Simulation summary

amorphous In-Ga-O with In:Ga = 3:1, In atom (bonded to 6 O; 2.59 Å from the defect) at interstitial H (charge -1; as a hydroxyl; nearest metals In at 2.6 Å, In at 2.6 Å, In at 3.0 Å, In at 3.0 Å and Ga at 3.2 Å) | r2SCAN (remark: not checked against measurements; a learned potential made the glass; it may ionize in a larger cell; metals trap two of the electrons, and in HSE06 such forms are almost never as stable as charge +1; includes a lasting rearrangement of the glass; without the cell's charged background, about 0.2 eV higher per unit of positive charge; with the core hole its sign may differ) | initial-state In 1s binding-energy shift (relative to its element's mean in the defect-free film) -0.31 eV | initial-state In 1s binding-energy shift (relative to the same atom without the defect) 0.10 eV